First-principles data

Ca2RhPdN [P4/mmm] was studied in r2SCAN+SOC, where its N(E) within ~0.4 eV of E_F equals 0.414 states/eV per atom.
Ga2Al3 [R-3m] was studied in BLYP, where its N(E) within ~0.4 eV of E_F equals 0.375 states/eV per atom.